Simulation summary

| Crystal | Space group | Case | Functional | Remark | Result |
|---|---|---|---|---|---|
| adsorbate-free AlAs(110) | - | reaction P (adatom) + As (top layer) → P (top layer) + As (adatom) (an adatom's exchange into the top layer), 1.36 nm² cell | r2SCAN+rVV10 | - | qB(reacting P, TS) -1.53 e; qB(reacting As, TS) -0.55 e |
| a-InZnO (In:Zn = 1:3) | - | O atom (neighbours Zn at 1.94 Å (which has 4 O), Zn at 1.96 Å (3 O), Zn at 2.16 Å (5 O), In at 2.27 Å (6 O); 2.52 Å from the defect) at an O vacancy (charge +2; the missing O was bonded to 1 In and 3 Zn; nearest metals Zn at 2.1 Å, In at 2.2 Å, Zn at 2.3 Å, Zn at 2.4 Å and In at 3.4 Å) | r2SCAN with a full core hole | such values missed their lab check; a learned potential made the glass; includes a lasting rearrangement of the glass | change in oxygen K-edge X-ray absorption onset energy from that of the same atom without the defect -0.01 eV; shift of the intensity-weighted mean energy of the O K-edge absorption vs. the same atom with the defect absent -0.20 eV |
| (3-aminopropyl)triethoxysilane adsorbed on W(110), with half a layer of O in threefold hollows (2×1) | - | coverage 0.59 per nm², intact | vdW-DF2 | - | shortest bond length between an N atom of the adsorbate and an W atom of the surface 2.36 Å |
| AlCl3 adsorbed on hydroxylated α-Al2O3(0001), with 15.3 bridging OH per nm² | - | coverage 0.73 per nm², intact | RPA+rSE@PBEsol//r2SCAN+rVV10 | not checked against measurements; counts from the monomer, though the vapour can be largely dimers | ΔE_ads (negative means binding) -2.41 eV |
| reaction Sc(acac)3* → Sc(CH3C(O)CHC(CH2)O)(acac)2* + H* on Al/Sc-terminated Al3Sc(111) | - | acac: acetylacetonate | harmonic transition-state theory on RPBE//rev-vdW-DF2 | the reactant is unbound in this method, so this means little | lg(k_fwd/s⁻¹) at 200 °C 1.3; lg(k_fwd/s⁻¹) at 300 °C 3.1; lg(k_fwd/s⁻¹) at 400 °C 4.4 |
| antipolar orthorhombic (Pbca) Hf0.5Zr0.5O2 with Y on 6.25% of the cation sites and compensating vacancies on 1.56% of the O sites | - | clamped to the polar phase's (001) plane at +2% biaxial strain, in its own lowest orientation, one quasi-random Hf15Zr15Y2O63 cell | PBEsol | not checked against measurements | shortest pseudocubic lattice parameter 4.948 Å; intermediate axis length of the pseudocubic unit cell 5.151 Å; longest pseudocubic lattice parameter 5.358 Å |
| hydroxylated w-ZnO(0001) with a bridging OH coverage of 5.6 nm⁻² | - | C atom (bonded to H and 2 C; one of 5 alike) of intact adsorbed aniline, coverage 0.92 per nm² | HSE06 ΔSCF on r2SCAN+rVV10 geometries | the slab has an unscreened polarization field; the slab's own field lowers the top's lines by roughly 0.2 eV against the substrate's; a bond of the surface opens | C 1s core-level binding energy (CLBE, from the surface's pre-adsorption vacuum level, aligned to one measured peak) 288.54 eV |
| a regular Ga-O bond near the interface of amorphous Al2O3 on amorphous InGaZn4O7 | - | 0.3 Å into the amorphous InGaZn4O7 from interface 1, total charge 0, reaction: Ga-O + H2 → Ga-H + H-O | RPBE | one path at one site in one model; an end point may not be fully relaxed; not checked against measurements | forward activation energy 0.81 eV |
| bixbyite-phase In2O3(111) after hydroxylation, with 3.4 OH/nm² in bridging positions | - | C atom (in C2H5S; bonded to 2 H, C and S) of reacted EtSH (split into C2H5S (on In) and H (on O)), coverage 0.56 per nm² | PBEsol ΔSCF on r2SCAN+rVV10 geometries | not checked against measurements; other products may be lower | core-level C 1s binding-energy shift (relative to C bonded to 2 H, C and S in gaseous EtSH) -2.04 eV |
| Si(OEt)4 adsorbed on bare anatase TiO2(101) | - | coverage 0.52 per nm², intact | HSE06-D3//r2SCAN+rVV10 | not checked against measurements; at best metastable, as a reacted form is lower in r2SCAN+rVV10 | ΔE_ads (negative means binding) -1.89 eV |
| Mo(110) with 5.4×10¹⁴ Cl/cm² on its terrace | - | etch step *MoCl2 + *Cl → MoCl3(g) (the Mo is an adatom, and takes Cl from the terrace), 1.12 nm² cell | rev-vdW-DF2//r2SCAN+rVV10 | not checked against measurements; a structure isn't fully relaxed; the open-shell product is less sure | product desorption energy 4.49 eV |
| GaBr2(CO) + Br⁻ channel of DEA to gaseous GaBr3(CO) | - | - | CCSD(T)//ωB97X-D3(BJ) | not checked against measurements | Eth (thermochemical, 0 K) 0.38 eV |
| Sc–Ta pair (neutral atoms, isolated) | - | lowest electronic state found, relative to the separate atoms | scalar-relativistic CCSD(T) | not checked against measurements; lacks spin-orbit coupling, which matters here | E_int at R = 1 Å 134.9 eV; E_int at R = 1.1 Å 84.90 eV; E_int at R = 1.2 Å 53.97 eV; E_int at R = 1.3 Å 33.57 eV; E_int at R = 1.4 Å 20.25 eV; E_int at R = 1.5 Å 11.71 eV |
| interstitial nitrogen at the coincidence boundary between RuAl(110) and the Ti-terminated TiN(111) surface | - | one solute atom per 1.64 nm², matched at 13:21 surface cells, rotated by 11.3°, TiN strained by 1.7% and -1.2% | RPBE | the same calculation in r2SCAN missed its lab check; an idealized interface, with no sites tried inside the TiN; the conductor would break within itself first | Rice-Wang ΔW_sep per solute, solute retained on the cleaved RuAl surface (< 0 embrittling) 0.60 eV |
| gaseous SeF⁺ | - | triplet, cation of: selenium monofluoride | ωB97M-V//ωB97X-D3(BJ) | the singlet is spin-contaminated, so the true gap is probably about twice this | singlet–triplet splitting ΔEST (singlet minus triplet, no ZPE) 0.38 eV |
| N atom with a dangling bond and two back bonds to Si near the boundary between nitridated SiO2 and the (110) Si substrate | - | 0.3 Å into the amorphous SiO2 from interface 2, total charge +1, reaction: N-H → bare N + H in a nearby bond | HSE06 + transition-state theory with a kT/h prefactor | one path at one site in one model; a carrier stays in the bands, so the reacting atoms have another charge; not checked against measurements | log10(k_forward [s⁻¹]), ZPE included, at 125 °C -25.7; log10(k_forward [s⁻¹]), ZPE included, at 400 °C -9.7; log10(k_reverse [s⁻¹]) at 125 °C, incl. ZPE 1.1; log10(k_reverse [s⁻¹]) at 400 °C, incl. ZPE 6.2 |
| Cu2Al3 | P-3m1 | 0.2 at.% excess Cu | PBEsol + transition-state theory with r2SCAN vibrations | the same calculation in r2SCAN missed its lab check on diffusion in compounds; a lower path may exist | local Arrhenius slope −kB ∂ln D/∂(1/T) at 300 °C for net-transport, non-tracer D of Cu along c 1.39 eV; base-10 logarithm of the net-transport diffusion coefficient of copper along [001], as distinct from its tracer value, in cm²/s at 100 °C -20.5; base-10 logarithm of the net-transport diffusion coefficient of copper along [001], as distinct from its tracer value, in cm²/s at 300 °C -13.8; base-10 logarithm of the net-transport diffusion coefficient of copper along [001], as distinct from its tracer value, in cm²/s at 400 °C -12.0 |
| niobium phosphide (NbP) | I4_1md | freestanding 0.67 nm thick membrane with (100) surface orientation, made, 4 atomic layers | PBEsol + non-self-consistent spin-orbit coupling on rescaled r2SCAN geometries | - | Fermi-level DOS per atom 0.634 states/(eV atom) |
| Cu(111) (clean surface) | - | Cl atom (bonded to Mo, and to 2 Cu of the surface) of intact adsorbed MoO2Cl2, coverage 1.14 per nm² | r2SCAN on r2SCAN+rVV10 geometries | partly dissociated, with a bond stretched by over 18%; at best metastable, as a reacted form is lower | ground-state Bader charge of Cl -0.57 e; Bader charge of Cl with the core hole (hole charge included) -0.04 e; ΔN_Bader of the adsorbate (core-hole state minus ground state, overestimates charge transfer) 0.61 |
| gas-phase reaction GaCl2(OiPr) → GaCl2(OH) + propene | - | - | r2SCAN-D4//PBE0-D3(BJ) | not checked against measurements | enthalpy change of the reaction at 298 K 65.4 kJ/mol |
| elementary step CCCC_ad → 2 C2_ad on Si-terminated NbSi2(10-12) | - | - | RPBE//rev-vdW-DF2 | not checked against measurements | ΔrE for separately adsorbed species 0.90 eV |
| AsH3 adsorbed on the clean Si-Co-Si-terminated CoSi2(111) surface | - | coverage 0.91 per nm², intact | vdW-DF2 | - | shortest bond length between an As atom of the adsorbate and an Co atom of the surface 2.42 Å |
| the gas-phase abstraction Ni(tmeda)Cl2 + OH → Ni(CH3N(CH3)CH2CHN(CH3)CH3)Cl2 + H2O | - | tmeda: tetramethylethylenediamine | transition-state theory with Eckart tunneling on PBE0-D3(BJ)//ωB97X-D3(BJ) | not checked against measurements; spin-contaminated | common logarithm of the high-pressure limiting rate coefficient in cm³ molecule⁻¹ s⁻¹ at 100 °C -16.3; common logarithm of the high-pressure limiting rate coefficient in cm³ molecule⁻¹ s⁻¹ at 200 °C -15.8; common logarithm of the high-pressure limiting rate coefficient in cm³ molecule⁻¹ s⁻¹ at 300 °C -15.4; common logarithm of the high-pressure limiting rate coefficient in cm³ molecule⁻¹ s⁻¹ at 400 °C -15.1 |
| 4H-silicon carbide | - | Cl atom occupying a C lattice site paired with a C vacancy defect, on the hexagonal site of C and the hexagonal site of C, net spin 1 μB at charge +2 and 0 μB at charge +1, in a metastable form at charge +2 | HSE06 | - | configuration coordinate displacement ΔQ for the +2/+1 transition 1.40 amu^½ Å; maximum ionic displacement between the +2 and +1 charge states 0.22 Å |
| amorphous InGaZnO4 | - | In atom (bonded to 5 O; 3.81 Å from the defect) at an O vacancy (charge +2; the missing O was bonded to 1 Ga and 2 Zn; nearest metals Zn at 2.0 Å, Zn at 2.0 Å, Ga at 2.6 Å, Ga at 2.9 Å and In at 3.7 Å) | r2SCAN | not checked against measurements; a learned potential made the glass; includes a lasting rearrangement of the glass; without the cell's charged background, about 0.2 eV higher per unit of positive charge; with the core hole its sign may differ | initial-state In 1s core-level binding energy shift relative to the In average in the defect-free film 0.29 eV; In 1s binding energy shift without final-state effects, relative to the same atom in the absence of the defect 0.22 eV |
| AlN(0001) with three NH2 and one NH3 per four surface Al atoms | - | reaction Hacac → C5H7O2* + H* (Hacac = acetylacetone (enol)), 1.00 nm² cell, gas at 10 Pa | transition-state theory on r2SCAN+rVV10 | this method missed its lab check on sticking probabilities; from a constrained structure, not a true saddle; the polar slab has an unscreened field; the product can fall back, so it assumes a further step that takes 1 s; with estimated vibrations | log10 of the net rate per site in s⁻¹ at 150 °C, ignoring competing reactions -6.9; log10 of the net rate per site in s⁻¹ at 250 °C, ignoring competing reactions -8.1; log10 of the net rate per site in s⁻¹ at 350 °C, ignoring competing reactions -8.8; log10 of the net rate per site in s⁻¹ at 450 °C, ignoring competing reactions -9.4 |
| m-hafnium oxide | - | Ru atom occupying a Hf lattice site, charge -3, spin 1/2, about C1 symmetry, nucleus: Hf with 7 O at 2.07 to 2.33 Å and 1 Ru at 2.67 Å, 2.67 Å from the atom with the most spin | HSE06 | this charge is never the stable one | N↑ − N↓ in the atom's Voronoi cell -0.017 electrons; d-orbital spin population in the atom's PAW sphere -0.016 electrons |
| amorphous Si3N4, surface groups: 4.3 NH2/nm² + 4.3 NH/nm² | - | reaction N-[C4H8O]* + Mo(NtBu)2(NMe2)2 → N-Mo(NtBu)2(NMe2)* + [C4H8O]NMe2* (Mo(NtBu)2(NMe2)2 = bis(tert-butylimido)bis(dimethylamido)molybdenum) at a full inhibitor layer of butanal (bound by butanal → C4H8O*; 0.9 per nm²), 1.16 nm² cell, gas at 10 Pa | transition-state theory on ωB97M-V//r2SCAN+rVV10 | not checked against measurements; crowded by its periodic images; from a constrained structure, not a true saddle; its edge-sharing tetrahedra may be unusually reactive; one patch of a glass that a learned potential made; the final products' energy is unknown; the slab has a lower form; with estimated vibrations | log10 of the net rate per site in s⁻¹ at 150 °C, ignoring competing reactions -54.4; log10 of the net rate per site in s⁻¹ at 250 °C, ignoring competing reactions -44.7; log10 of the net rate per site in s⁻¹ at 350 °C, ignoring competing reactions -38.2 |
| the reaction AlH2(CH3CH(CH3)O)* → AlH2* + CH3CH(CH3)O* on Al-terminated γ-TiAl(110) | - | - | r2SCAN+rVV10//rev-vdW-DF2 | this method puts whole depositions too far uphill; the slab's lower magnetic state isn't used | ΔrE for separately adsorbed species 0.36 eV |
| HfRuSi | Ima2 | r2SCAN structure, axes c < a < b | LAK + Boltzmann transport with a constant mean free path | not checked against measurements | relative resistivity change in a transverse magnetic field (orbital effect, averaged over three axes, B times mean free path of 100 T nm) 1.8 %; relative resistivity change in a transverse magnetic field (orbital effect, averaged over three axes, B times mean free path of 1000 T nm) 37 %; orbital Δρ/ρ (B ∥ I, three-axis average, Bℓ = 100 T nm) 0.51 %; orbital Δρ/ρ (B ∥ I, three-axis average, Bℓ = 1000 T nm) 8.7 % |
| AlFI adsorbed on the Al/Ir-terminated IrAl(110) surface | - | - | rev-vdW-DF2 | some starts fell apart, so it may be short-lived | sum of net atomic Bader charges over the adsorbate 0.71 e; Δφ on adsorption at 1.02 nm² per adsorbate 0.08 eV; ω_max of the adsorbate (harmonic) 826 cm-1 |
| gas-phase reaction Se(nPr)2 → Se(nPr) + nPr | - | - | a collision-limit estimate on ωB97M(2)//PBE0-D3(BJ) | not checked against measurements | upper-bound log10 k(p→∞) at 200 °C, with k in s⁻¹ -9.9; upper-bound log10 k(p→∞) at 300 °C, with k in s⁻¹ -4.5; upper-bound log10 k(p→∞) at 400 °C, with k in s⁻¹ -0.8 |